DFT results

1. SnCd₃Se₂Te₂ (space group Fmm2): DFT (PBEsol) volume 25.6 Å³ per atom